Relaxed structures from a DFT study of atomic N adsorbed on TiN(111), with a full layer of F in the places of the next N

They can include metastable forms and reference structures, such as a clean host or a free molecule. Learned potentials proposed many of the starting structures, and made any amorphous part.

A slab (F12N37O12Ti48), relaxed in r2SCAN+rVV10 with the first 48 atoms held:
109
Lattice="10.3475 0 0 -5.1737 8.9612 0 0 0 26" pbc="T T F"
O 1.725 0 5
O 6.898 0 5
O -0.862 1.494 5
O 4.311 1.494 5
O 1.725 2.987 5
O 6.898 2.987 5
O -0.862 4.481 5
O 4.311 4.481 5
O -3.449 5.974 5
O 1.725 5.974 5
O -0.862 7.468 5
O 4.311 7.468 5
Ti 3.449 0 5.95
Ti 8.623 0 5.95
Ti 0.862 1.494 5.95
Ti 6.036 1.494 5.95
Ti -1.725 2.987 5.95
Ti 3.449 2.987 5.95
Ti 0.862 4.481 5.95
Ti 6.036 4.481 5.95
Ti -1.725 5.974 5.95
Ti 3.449 5.974 5.95
Ti -4.311 7.468 5.95
Ti 0.862 7.468 5.95
N 0 0 7.17
N 5.174 0 7.17
N 2.587 1.494 7.17
N 7.761 1.494 7.17
N 0 2.987 7.17
N 5.174 2.987 7.17
N -2.587 4.481 7.17
N 2.587 4.481 7.17
N 0 5.974 7.17
N 5.174 5.974 7.17
N -2.587 7.468 7.17
N 2.587 7.468 7.17
Ti 1.725 0 8.389
Ti 6.898 0 8.389
Ti -0.862 1.494 8.389
Ti 4.311 1.494 8.389
Ti 1.725 2.987 8.389
Ti 6.898 2.987 8.389
Ti -0.862 4.481 8.389
Ti 4.311 4.481 8.389
Ti -3.449 5.974 8.389
Ti 1.725 5.974 8.389
Ti -0.862 7.468 8.389
Ti 4.311 7.468 8.389
N 8.62 0.008 9.627
N 0.859 1.49 9.622
N 6.027 1.502 9.618
N -1.722 2.988 9.627
N 3.44 2.988 9.611
N 0.867 4.47 9.623
N 6.035 4.489 9.618
N -1.719 5.966 9.622
N 3.443 5.983 9.608
N -4.297 7.476 9.619
N 0.86 7.468 9.624
N -1.724 8.957 9.625
Ti 7.739 1.506 10.843
Ti 5.161 2.993 10.847
Ti 2.614 4.499 10.833
Ti -0.003 5.967 10.845
Ti 5.166 6 10.837
Ti 5.183 0.003 10.858
Ti 2.579 1.497 10.864
Ti -0.016 2.968 10.869
Ti 7.729 4.477 10.857
Ti -2.561 7.434 10.85
Ti 2.592 7.477 10.869
Ti 5.168 8.947 10.853
N -0.866 4.479 12.047
N 4.304 7.475 12.038
N 6.877 0.003 12.09
N 4.286 1.5 12.061
N 9.471 1.492 12.106
N 1.721 2.983 12.064
N 6.978 3.004 12.116
N 4.292 4.464 12.065
N -3.365 5.962 12.11
N 1.724 5.976 12.081
N -0.884 7.462 12.111
N -3.471 8.959 12.104
Ti 6.009 1.554 13.123
Ti 0.904 4.469 13.132
Ti 6.006 4.496 13.124
Ti 3.484 5.988 13.145
Ti 6.007 7.404 13.131
Ti 0.815 7.446 13.207
Ti 3.446 8.946 13.15
Ti 3.395 0.112 13.265
Ti 3.365 2.895 13.261
Ti -1.53 3.039 13.347
Ti -1.528 5.92 13.339
Ti 0.922 1.52 13.354
N 2.577 1.485 14.294
F 7.666 1.477 14.338
F -2.663 7.435 14.336
F 5.231 0.155 14.358
F 5.172 3.027 14.374
F 2.592 4.538 14.386
F 7.549 4.472 14.413
F 5.159 5.953 14.41
F 2.584 7.453 14.389
F 5.156 8.748 14.374
F -0.469 4.454 14.542
F -0.344 2.128 14.709
F -0.25 6.769 14.7

A slab (F12N36O12Ti48), relaxed in r2SCAN+rVV10 with the first 48 atoms held:
108
Lattice="10.3475 0 0 -5.1737 8.9612 0 0 0 26" pbc="T T F"
O 1.725 0 5
O 6.898 0 5
O -0.862 1.494 5
O 4.311 1.494 5
O 1.725 2.987 5
O 6.898 2.987 5
O -0.862 4.481 5
O 4.311 4.481 5
O -3.449 5.974 5
O 1.725 5.974 5
O -0.862 7.468 5
O 4.311 7.468 5
Ti 3.449 0 5.95
Ti 8.623 0 5.95
Ti 0.862 1.494 5.95
Ti 6.036 1.494 5.95
Ti -1.725 2.987 5.95
Ti 3.449 2.987 5.95
Ti 0.862 4.481 5.95
Ti 6.036 4.481 5.95
Ti -1.725 5.974 5.95
Ti 3.449 5.974 5.95
Ti -4.311 7.468 5.95
Ti 0.862 7.468 5.95
N 0 0 7.17
N 5.174 0 7.17
N 2.587 1.494 7.17
N 7.761 1.494 7.17
N 0 2.987 7.17
N 5.174 2.987 7.17
N -2.587 4.481 7.17
N 2.587 4.481 7.17
N 0 5.974 7.17
N 5.174 5.974 7.17
N -2.587 7.468 7.17
N 2.587 7.468 7.17
Ti 1.725 0 8.389
Ti 6.898 0 8.389
Ti -0.862 1.494 8.389
Ti 4.311 1.494 8.389
Ti 1.725 2.987 8.389
Ti 6.898 2.987 8.389
Ti -0.862 4.481 8.389
Ti 4.311 4.481 8.389
Ti -3.449 5.974 8.389
Ti 1.725 5.974 8.389
Ti -0.862 7.468 8.389
Ti 4.311 7.468 8.389
N 3.452 0.002 9.625
N 8.624 0.005 9.624
N 0.863 1.497 9.625
N 6.024 1.494 9.622
N 3.45 2.989 9.607
N 8.595 2.991 9.614
N 0.869 4.471 9.622
N 6.032 4.484 9.626
N -1.721 5.978 9.624
N 3.453 5.973 9.626
N 0.879 7.446 9.614
N -4.294 7.497 9.616
Ti -0.065 2.978 10.834
Ti 5.2 6.02 10.808
Ti 0.024 8.901 10.834
Ti -0.01 0.019 10.887
Ti 2.607 1.529 10.883
Ti 7.734 1.486 10.852
Ti 5.134 2.989 10.898
Ti 2.608 4.447 10.898
Ti -2.594 4.502 10.88
Ti 0.007 5.947 10.852
Ti -2.565 7.469 10.887
Ti 2.609 7.473 10.88
N 4.311 1.49 12.016
N 1.721 2.985 12.016
N 4.319 4.494 12.047
N 1.736 0.02 12.122
N 6.88 0.01 12.089
N -0.861 1.498 12.084
N 6.876 2.982 12.112
N -0.845 4.47 12.089
N -3.45 5.981 12.076
N 1.731 5.952 12.112
N -0.859 7.472 12.084
N 4.318 7.471 12.076
Ti 5.977 4.52 13.139
Ti 3.513 5.942 13.138
Ti 8.616 0.023 13.161
Ti 3.49 0.121 13.2
Ti 5.922 1.471 13.174
Ti 0.946 1.589 13.2
Ti -1.709 2.966 13.164
Ti 0.899 4.371 13.173
Ti -1.701 5.98 13.161
Ti 6.025 7.449 13.173
Ti 0.836 7.471 13.164
F 0.006 0.02 14.378
F 7.713 1.504 14.392
F 5.126 3.028 14.432
F 2.646 4.459 14.432
F 7.734 4.478 14.377
F 0.033 5.938 14.392
F 2.598 7.443 14.377
F -2.573 7.483 14.378
F -0.1 2.998 14.482
F 5.171 5.97 14.461
F 0.06 8.88 14.482
Ti 3.172 2.507 14.753
F 2.795 1.855 16.334

A slab (F12N37O12Ti48), relaxed in rev-vdW-DF2 with the first 48 atoms held:
109
Lattice="10.362 0 0 -5.181 8.9737 0 0 0 26.0364" pbc="T T F"
O 1.727 0 5.007
O 6.908 0 5.007
O -0.863 1.496 5.007
O 4.317 1.496 5.007
O 1.727 2.991 5.007
O 6.908 2.991 5.007
O -0.863 4.487 5.007
O 4.317 4.487 5.007
O -3.454 5.982 5.007
O 1.727 5.982 5.007
O -0.863 7.479 5.007
O 4.317 7.479 5.007
Ti 3.454 0 5.958
Ti 8.635 0 5.958
Ti 0.863 1.496 5.958
Ti 6.045 1.496 5.958
Ti -1.727 2.991 5.958
Ti 3.454 2.991 5.958
Ti 0.863 4.487 5.958
Ti 6.045 4.487 5.958
Ti -1.727 5.982 5.958
Ti 3.454 5.982 5.958
Ti -4.317 7.479 5.958
Ti 0.863 7.479 5.958
N 0 0 7.18
N 5.181 0 7.18
N 2.591 1.496 7.18
N 7.772 1.496 7.18
N 0 2.991 7.18
N 5.181 2.991 7.18
N -2.591 4.487 7.18
N 2.591 4.487 7.18
N 0 5.982 7.18
N 5.181 5.982 7.18
N -2.591 7.479 7.18
N 2.591 7.479 7.18
Ti 1.727 0 8.401
Ti 6.908 0 8.401
Ti -0.863 1.496 8.401
Ti 4.317 1.496 8.401
Ti 1.727 2.991 8.401
Ti 6.908 2.991 8.401
Ti -0.863 4.487 8.401
Ti 4.317 4.487 8.401
Ti -3.454 5.982 8.401
Ti 1.727 5.982 8.401
Ti -0.863 7.479 8.401
Ti 4.317 7.479 8.401
N 3.456 0.004 9.644
N 8.64 0.003 9.639
N 0.866 1.5 9.644
N 6.03 1.498 9.635
N 3.456 2.995 9.629
N 8.609 2.993 9.625
N 0.872 4.476 9.635
N 6.044 4.488 9.64
N -1.727 5.988 9.639
N 3.455 5.982 9.64
N -4.301 7.506 9.63
N 0.878 7.457 9.625
Ti -0.061 2.99 10.844
Ti 5.203 6.022 10.825
Ti 0.03 8.921 10.844
Ti -0.005 0.017 10.899
Ti 2.612 1.533 10.909
Ti 7.745 1.493 10.868
Ti 5.144 2.997 10.913
Ti -2.589 4.499 10.894
Ti 2.614 4.458 10.913
Ti 0.01 5.959 10.868
Ti -2.573 7.482 10.9
Ti 2.601 7.485 10.895
N 1.73 0.006 12.113
N 6.902 0 12.074
N -0.846 1.499 12.119
N 4.335 1.48 12.06
N 1.704 2.999 12.06
N 6.893 2.994 12.121
N -0.861 4.482 12.074
N 4.323 4.497 12.08
N -3.454 5.989 12.087
N 1.736 5.971 12.121
N -0.869 7.495 12.119
N 4.323 7.481 12.087
Ti 8.618 0.009 13.18
Ti 3.433 0.151 13.241
Ti 6.008 1.457 13.15
Ti 1.006 1.552 13.241
Ti -1.711 2.988 13.179
Ti 0.848 4.436 13.151
Ti 6.004 4.527 13.152
Ti -1.711 5.972 13.18
Ti 3.508 5.967 13.153
Ti 0.853 7.49 13.18
Ti 6.031 7.455 13.196
F 7.749 1.51 14.433
F 7.754 4.483 14.43
F 0.024 5.97 14.433
F -2.586 7.445 14.408
F 2.595 7.462 14.43
F 5.15 8.962 14.408
N 2.557 1.439 14.512
F -0.022 3.022 14.472
F 5.196 2.982 14.535
F 2.575 4.495 14.537
F 5.161 5.948 14.496
F 0.037 8.97 14.472
Ti 3.352 2.814 15.245
F 3.303 2.718 17.019

A slab (F12N37O12Ti48), relaxed in vdW-DF2 with the first 48 atoms held:
109
Lattice="10.6041 0 0 -5.3021 9.1834 0 0 0 26.6448" pbc="T T F"
O 1.768 0 5.124
O 7.069 0 5.124
O -0.883 1.531 5.124
O 4.418 1.531 5.124
O 1.768 3.061 5.124
O 7.069 3.061 5.124
O -0.883 4.592 5.124
O 4.418 4.592 5.124
O -3.535 6.122 5.124
O 1.768 6.122 5.124
O -0.883 7.653 5.124
O 4.418 7.653 5.124
Ti 3.534 0 6.098
Ti 8.837 0 6.098
Ti 0.883 1.531 6.098
Ti 6.186 1.531 6.098
Ti -1.768 3.061 6.098
Ti 3.534 3.061 6.098
Ti 0.883 4.592 6.098
Ti 6.186 4.592 6.098
Ti -1.768 6.122 6.098
Ti 3.534 6.122 6.098
Ti -4.418 7.653 6.098
Ti 0.883 7.653 6.098
N 0 0 7.348
N 5.302 0 7.348
N 2.651 1.531 7.348
N 7.953 1.531 7.348
N 0 3.061 7.348
N 5.302 3.061 7.348
N -2.651 4.592 7.348
N 2.651 4.592 7.348
N 0 6.122 7.348
N 5.302 6.122 7.348
N -2.651 7.653 7.348
N 2.651 7.653 7.348
Ti 1.768 0 8.597
Ti 7.069 0 8.597
Ti -0.883 1.531 8.597
Ti 4.418 1.531 8.597
Ti 1.768 3.061 8.597
Ti 7.069 3.061 8.597
Ti -0.883 4.592 8.597
Ti 4.418 4.592 8.597
Ti -3.535 6.122 8.597
Ti 1.768 6.122 8.597
Ti -0.883 7.653 8.597
Ti 4.418 7.653 8.597
N 8.809 3.062 9.846
N 0.898 7.629 9.846
N 3.538 0.003 9.865
N 8.84 0.003 9.862
N 0.885 1.535 9.865
N 6.167 1.53 9.856
N 3.537 3.065 9.851
N 0.892 4.576 9.856
N 6.184 4.595 9.862
N -1.766 6.127 9.862
N 3.538 6.122 9.862
N -4.4 7.684 9.853
Ti 7.914 1.524 11.108
Ti -0.074 3.057 11.091
Ti 0.014 6.085 11.108
Ti 5.33 6.171 11.059
Ti 0.033 9.117 11.09
Ti -0.01 0.025 11.154
Ti 2.676 1.574 11.176
Ti 5.254 3.07 11.175
Ti -2.653 4.608 11.155
Ti 2.682 4.555 11.175
Ti -2.624 7.657 11.154
Ti 2.666 7.66 11.155
N 4.444 1.497 12.331
N 1.725 3.067 12.331
N 4.432 4.617 12.343
N 1.771 0.006 12.404
N 7.061 0.005 12.369
N -0.867 1.537 12.403
N 7.054 3.063 12.404
N -0.875 4.587 12.369
N 1.777 6.111 12.404
N 7.065 6.126 12.379
N -0.887 7.671 12.403
N 4.423 7.651 12.379
Ti 8.824 0.019 13.482
Ti 6.135 1.505 13.453
Ti -1.753 3.05 13.481
Ti 0.887 4.535 13.454
Ti 6.126 4.624 13.458
Ti -1.745 6.121 13.482
Ti 3.592 6.087 13.459
Ti 6.171 7.628 13.499
Ti 0.866 7.66 13.482
Ti 3.501 0.191 13.572
Ti 1.066 1.596 13.572
F 10.579 -0.001 14.711
F 7.922 1.546 14.741
F 7.934 4.59 14.726
F 0.029 6.103 14.741
F -2.639 7.631 14.711
F 2.658 7.636 14.726
F -0.021 3.092 14.777
F 5.284 6.092 14.808
F 0.037 9.181 14.778
N 2.631 1.496 14.85
F 5.291 3.074 14.851
F 2.668 4.589 14.853
Ti 3.427 2.875 15.655
F 3.374 2.783 17.459

A slab (F12N37O12Ti48), relaxed in RPBE with the first 48 atoms held:
109
Lattice="10.4686 0 0 -5.2343 9.066 0 0 0 26.3042" pbc="T T F"
O 1.745 0 5.058
O 6.979 0 5.058
O -0.872 1.512 5.058
O 4.361 1.512 5.058
O 1.745 3.022 5.058
O 6.979 3.022 5.058
O -0.872 4.533 5.058
O 4.361 4.533 5.058
O -3.489 6.044 5.058
O 1.745 6.044 5.058
O -0.872 7.555 5.058
O 4.361 7.555 5.058
Ti 3.489 0 6.02
Ti 8.724 0 6.02
Ti 0.872 1.512 6.02
Ti 6.107 1.512 6.02
Ti -1.745 3.022 6.02
Ti 3.489 3.022 6.02
Ti 0.872 4.533 6.02
Ti 6.107 4.533 6.02
Ti -1.745 6.044 6.02
Ti 3.489 6.044 6.02
Ti -4.361 7.555 6.02
Ti 0.872 7.555 6.02
N 0 0 7.254
N 5.234 0 7.254
N 2.617 1.512 7.254
N 7.852 1.512 7.254
N 0 3.022 7.254
N 5.234 3.022 7.254
N -2.617 4.533 7.254
N 2.617 4.533 7.254
N 0 6.044 7.254
N 5.234 6.044 7.254
N -2.617 7.555 7.254
N 2.617 7.555 7.254
Ti 1.745 0 8.487
Ti 6.979 0 8.487
Ti -0.872 1.512 8.487
Ti 4.361 1.512 8.487
Ti 1.745 3.022 8.487
Ti 6.979 3.022 8.487
Ti -0.872 4.533 8.487
Ti 4.361 4.533 8.487
Ti -3.489 6.044 8.487
Ti 1.745 6.044 8.487
Ti -0.872 7.555 8.487
Ti 4.361 7.555 8.487
N 3.492 0.004 9.742
N 8.728 0.003 9.738
N 0.874 1.515 9.742
N 6.092 1.512 9.733
N 3.492 3.027 9.729
N 8.697 3.023 9.723
N 0.881 4.521 9.733
N 6.106 4.536 9.738
N -1.744 6.05 9.738
N 3.492 6.045 9.738
N 0.887 7.533 9.723
N -4.345 7.585 9.728
Ti 5.259 6.087 10.931
Ti -0.006 0.02 11.015
Ti 7.819 1.507 10.977
Ti 2.64 1.55 11.023
Ti -0.066 3.019 10.956
Ti 5.194 3.03 11.028
Ti -2.616 4.545 11.009
Ti 2.644 4.503 11.028
Ti 0.013 6.014 10.977
Ti -2.597 7.56 11.015
Ti 2.627 7.562 11.009
Ti 0.03 9.008 10.956
N 1.749 0.007 12.243
N -0.855 1.515 12.249
N 4.383 1.493 12.183
N 1.718 3.031 12.183
N -0.871 4.527 12.205
N 4.37 4.547 12.203
N -3.489 6.05 12.216
N -0.878 7.572 12.249
N 4.367 7.559 12.216
N 1.738 9.065 12.205
N 6.958 3.024 12.256
N 1.757 6.027 12.257
Ti 8.71 0.012 13.309
Ti 6.066 1.468 13.277
Ti -1.731 3.015 13.307
Ti 0.855 4.476 13.277
Ti 6.061 4.58 13.278
Ti -1.728 6.038 13.309
Ti 3.552 6.029 13.279
Ti 6.094 7.534 13.323
Ti 0.858 7.564 13.307
Ti 3.462 0.167 13.374
Ti 1.03 1.571 13.373
F 5.272 0.001 14.626
F 7.83 1.524 14.589
F -0.018 3.055 14.626
F 7.834 4.53 14.582
F 0.021 6.032 14.589
F -2.617 7.516 14.565
F 2.623 7.539 14.582
F 5.2 9.047 14.565
N 2.591 1.465 14.665
F 5.221 3.003 14.73
F 2.606 4.512 14.731
F 5.211 6.005 14.652
Ti 3.374 2.823 15.456
F 3.298 2.69 17.24

A slab (F12N36O12Ti48), relaxed in rev-vdW-DF2 with the first 48 atoms held:
108
Lattice="10.362 0 0 -5.181 8.9737 0 0 0 26.0364" pbc="T T F"
O 1.727 0 5.007
O 6.908 0 5.007
O -0.863 1.496 5.007
O 4.317 1.496 5.007
O 1.727 2.991 5.007
O 6.908 2.991 5.007
O -0.863 4.487 5.007
O 4.317 4.487 5.007
O -3.454 5.982 5.007
O 1.727 5.982 5.007
O -0.863 7.479 5.007
O 4.317 7.479 5.007
Ti 3.454 0 5.958
Ti 8.635 0 5.958
Ti 0.863 1.496 5.958
Ti 6.045 1.496 5.958
Ti -1.727 2.991 5.958
Ti 3.454 2.991 5.958
Ti 0.863 4.487 5.958
Ti 6.045 4.487 5.958
Ti -1.727 5.982 5.958
Ti 3.454 5.982 5.958
Ti -4.317 7.479 5.958
Ti 0.863 7.479 5.958
N 0 0 7.18
N 5.181 0 7.18
N 2.591 1.496 7.18
N 7.772 1.496 7.18
N 0 2.991 7.18
N 5.181 2.991 7.18
N -2.591 4.487 7.18
N 2.591 4.487 7.18
N 0 5.982 7.18
N 5.181 5.982 7.18
N -2.591 7.479 7.18
N 2.591 7.479 7.18
Ti 1.727 0 8.401
Ti 6.908 0 8.401
Ti -0.863 1.496 8.401
Ti 4.317 1.496 8.401
Ti 1.727 2.991 8.401
Ti 6.908 2.991 8.401
Ti -0.863 4.487 8.401
Ti 4.317 4.487 8.401
Ti -3.454 5.982 8.401
Ti 1.727 5.982 8.401
Ti -0.863 7.479 8.401
Ti 4.317 7.479 8.401
N 3.456 0.003 9.639
N 8.636 0.004 9.639
N 0.865 1.499 9.639
N 6.035 1.496 9.637
N 3.455 2.993 9.623
N 8.609 2.994 9.628
N 0.869 4.479 9.637
N 6.042 4.489 9.64
N -1.725 5.986 9.639
N 3.457 5.982 9.64
N -4.302 7.506 9.629
N 0.879 7.457 9.628
Ti -0.058 2.983 10.849
Ti 5.205 6.024 10.825
Ti 0.022 8.92 10.849
Ti -0.007 0.017 10.898
Ti 2.61 1.53 10.895
Ti 7.75 1.49 10.869
Ti 5.142 2.991 10.909
Ti -2.596 4.503 10.892
Ti 2.61 4.453 10.909
Ti 0.005 5.961 10.87
Ti -2.573 7.481 10.898
Ti 2.607 7.481 10.892
N 4.317 1.496 12.047
N 1.727 2.991 12.047
N 1.738 0.019 12.132
N 6.895 0.003 12.101
N -0.861 1.499 12.097
N 6.888 2.989 12.127
N -0.855 4.477 12.101
N 4.324 4.497 12.066
N -3.455 5.987 12.094
N 1.734 5.964 12.127
N -0.862 7.482 12.097
N 4.322 7.48 12.094
Ti 8.63 0.022 13.185
Ti 3.489 0.098 13.203
Ti 5.956 1.471 13.178
Ti 0.931 1.575 13.203
Ti -1.707 2.968 13.187
Ti 0.887 4.398 13.178
Ti 5.987 4.522 13.157
Ti -1.706 5.99 13.185
Ti 3.513 5.95 13.157
Ti 0.834 7.484 13.187
Ti 6.036 7.463 13.193
F 0.007 0.016 14.421
F 7.733 1.506 14.435
F 7.746 4.481 14.414
F 0.028 5.955 14.435
F -2.58 7.492 14.421
F 2.598 7.453 14.414
F -0.066 3.005 14.507
F 5.118 3.005 14.464
F 2.633 4.439 14.464
F 5.177 5.975 14.489
F 0.045 8.923 14.507
Ti 3.17 2.499 14.792
F 2.761 1.792 16.349

A slab (F12N36O12Ti48), relaxed in vdW-DF2 with the first 48 atoms held:
108
Lattice="10.6041 0 0 -5.3021 9.1834 0 0 0 26.6448" pbc="T T F"
O 1.768 0 5.124
O 7.069 0 5.124
O -0.883 1.531 5.124
O 4.418 1.531 5.124
O 1.768 3.061 5.124
O 7.069 3.061 5.124
O -0.883 4.592 5.124
O 4.418 4.592 5.124
O -3.535 6.122 5.124
O 1.768 6.122 5.124
O -0.883 7.653 5.124
O 4.418 7.653 5.124
Ti 3.534 0 6.098
Ti 8.837 0 6.098
Ti 0.883 1.531 6.098
Ti 6.186 1.531 6.098
Ti -1.768 3.061 6.098
Ti 3.534 3.061 6.098
Ti 0.883 4.592 6.098
Ti 6.186 4.592 6.098
Ti -1.768 6.122 6.098
Ti 3.534 6.122 6.098
Ti -4.418 7.653 6.098
Ti 0.883 7.653 6.098
N 0 0 7.348
N 5.302 0 7.348
N 2.651 1.531 7.348
N 7.953 1.531 7.348
N 0 3.061 7.348
N 5.302 3.061 7.348
N -2.651 4.592 7.348
N 2.651 4.592 7.348
N 0 6.122 7.348
N 5.302 6.122 7.348
N -2.651 7.653 7.348
N 2.651 7.653 7.348
Ti 1.768 0 8.597
Ti 7.069 0 8.597
Ti -0.883 1.531 8.597
Ti 4.418 1.531 8.597
Ti 1.768 3.061 8.597
Ti 7.069 3.061 8.597
Ti -0.883 4.592 8.597
Ti 4.418 4.592 8.597
Ti -3.535 6.122 8.597
Ti 1.768 6.122 8.597
Ti -0.883 7.653 8.597
Ti 4.418 7.653 8.597
N 3.536 3.064 9.844
N 8.808 3.064 9.849
N 0.901 7.629 9.849
N 3.539 0.002 9.862
N 8.838 0.004 9.862
N 0.883 1.535 9.862
N 6.172 1.529 9.856
N 0.889 4.579 9.856
N 6.182 4.597 9.862
N -1.765 6.126 9.862
N 3.541 6.122 9.862
N -4.401 7.684 9.853
Ti 7.916 1.521 11.111
Ti -0.076 3.05 11.094
Ti -2.662 4.614 11.15
Ti 0.01 6.086 11.111
Ti 5.332 6.174 11.063
Ti 2.676 7.655 11.15
Ti 0.028 9.113 11.094
Ti -0.007 0.026 11.157
Ti 2.675 1.572 11.158
Ti 5.256 3.062 11.171
Ti 2.675 4.552 11.171
Ti -2.625 7.66 11.158
N 4.429 1.511 12.314
N 1.745 3.061 12.314
N 4.433 4.618 12.331
N 1.781 0.023 12.421
N 7.054 0.006 12.39
N -0.885 1.537 12.386
N 7.049 3.06 12.407
N -0.871 4.581 12.39
N 1.776 6.104 12.407
N 7.062 6.125 12.388
N 4.424 7.648 12.388
N -0.878 7.655 12.386
Ti 8.833 0.026 13.486
Ti 3.562 0.152 13.533
Ti 6.088 1.52 13.481
Ti 1.002 1.63 13.533
Ti 8.849 3.037 13.486
Ti 0.924 4.502 13.481
Ti 6.11 4.613 13.465
Ti -1.743 6.132 13.486
Ti 3.591 6.067 13.466
Ti 6.181 7.645 13.497
Ti 0.857 7.651 13.487
F 0.015 0.033 14.723
F 7.907 1.542 14.741
F 7.923 4.588 14.718
F 0.032 6.088 14.741
F 2.663 7.625 14.718
F -2.63 7.682 14.723
F -0.065 3.075 14.806
F 5.212 3.07 14.787
F 2.704 4.519 14.789
F 5.299 6.116 14.798
F 0.044 9.134 14.806
Ti 3.233 2.539 15.241
F 2.777 1.75 16.783

A slab (F12N36O12Ti48), relaxed in RPBE with the first 48 atoms held:
108
Lattice="10.4686 0 0 -5.2343 9.066 0 0 0 26.3042" pbc="T T F"
O 1.745 0 5.058
O 6.979 0 5.058
O -0.872 1.512 5.058
O 4.361 1.512 5.058
O 1.745 3.022 5.058
O 6.979 3.022 5.058
O -0.872 4.533 5.058
O 4.361 4.533 5.058
O -3.489 6.044 5.058
O 1.745 6.044 5.058
O -0.872 7.555 5.058
O 4.361 7.555 5.058
Ti 3.489 0 6.02
Ti 8.724 0 6.02
Ti 0.872 1.512 6.02
Ti 6.107 1.512 6.02
Ti -1.745 3.022 6.02
Ti 3.489 3.022 6.02
Ti 0.872 4.533 6.02
Ti 6.107 4.533 6.02
Ti -1.745 6.044 6.02
Ti 3.489 6.044 6.02
Ti -4.361 7.555 6.02
Ti 0.872 7.555 6.02
N 0 0 7.254
N 5.234 0 7.254
N 2.617 1.512 7.254
N 7.852 1.512 7.254
N 0 3.022 7.254
N 5.234 3.022 7.254
N -2.617 4.533 7.254
N 2.617 4.533 7.254
N 0 6.044 7.254
N 5.234 6.044 7.254
N -2.617 7.555 7.254
N 2.617 7.555 7.254
Ti 1.745 0 8.487
Ti 6.979 0 8.487
Ti -0.872 1.512 8.487
Ti 4.361 1.512 8.487
Ti 1.745 3.022 8.487
Ti 6.979 3.022 8.487
Ti -0.872 4.533 8.487
Ti 4.361 4.533 8.487
Ti -3.489 6.044 8.487
Ti 1.745 6.044 8.487
Ti -0.872 7.555 8.487
Ti 4.361 7.555 8.487
N 3.492 0.002 9.738
N 8.725 0.004 9.738
N 0.873 1.515 9.738
N 6.097 1.511 9.735
N 3.491 3.025 9.723
N 8.696 3.025 9.726
N 0.877 4.525 9.735
N 6.104 4.537 9.739
N -1.742 6.047 9.738
N 3.494 6.044 9.739
N 0.889 7.533 9.726
N -4.345 7.584 9.728
Ti 5.26 6.088 10.934
Ti -0.007 0.02 11.015
Ti 2.639 1.549 11.009
Ti 7.826 1.504 10.982
Ti -0.065 3.013 10.96
Ti 5.192 3.023 11.025
Ti 2.639 4.497 11.025
Ti -2.624 4.55 11.006
Ti 0.007 6.019 10.982
Ti -2.596 7.559 11.015
Ti 2.635 7.558 11.006
Ti 0.024 9.006 10.959
N 6.968 0.002 12.23
N -0.871 1.515 12.227
N 4.366 1.508 12.168
N 1.74 3.024 12.168
N -0.865 4.525 12.23
N 4.37 4.547 12.192
N -3.491 6.049 12.225
N -0.87 7.558 12.227
N 4.367 7.557 12.224
N 1.758 0.023 12.264
N 6.956 3.02 12.262
N 1.755 6.024 12.262
Ti 8.723 0.024 13.314
Ti 3.525 0.113 13.332
Ti 6.015 1.484 13.303
Ti 0.952 1.599 13.331
Ti -1.723 2.998 13.316
Ti 0.895 4.441 13.303
Ti 6.046 4.573 13.283
Ti 3.554 6.012 13.283
Ti -1.724 6.055 13.314
Ti 6.1 7.545 13.322
Ti 0.841 7.562 13.316
F 0.007 0.014 14.578
F 7.818 1.52 14.589
F 7.825 4.529 14.57
F 0.024 6.02 14.59
F 5.226 6.03 14.645
F 2.627 7.53 14.57
F -2.609 7.568 14.578
F -0.057 3.035 14.663
F 5.155 3.009 14.656
F 2.645 4.458 14.656
F 0.039 9.023 14.663
Ti 3.205 2.531 15.039
F 2.796 1.82 16.609
